Simulation summary

## hcp Ru in P63/mmc, Zn on Ru's site next to a vacancy of Ru, in the lowest form on its migration path
DFT (PBEsol) results
remark: a rival form or path lies close; this method missed its lab check
relaxation volume: -3.7 Å³